DFT results

When a Nb atom (bonded to 5 Cl, and to 3 Ir of the surface) of intact adsorbed NbCl5 on bare Ir(111) slab (surface coverage 0.98 nm⁻²) is calculated with r2SCAN ΔSCF on r2SCAN+rVV10 geometries (remark: not checked against measurements; less sure for a transition metal in a compound), the E<sub>B</sub>(Nb 3d5/2) + Φ(adsorbate-free surface) − E<sub>B</sub>(Nb 3d5/2 of Nb bonded to 5 Cl in gas-phase NbCl<sub>5</sub>) is -4.32 eV, the niobium 3d5/2 chemical shift (initial-state part, relative to niobium bonded to 5 Cl in NbCl<sub>5</sub> vapour, after adding the work function of the surface without adsorbates) is -1.11 eV and the final-state (FS) term of the Nb 3d5/2 CLS (ref. Nb bound to 5 Cl in NbCl<sub>5</sub> gas, adsorbate-free surface WF added) is -3.21 eV.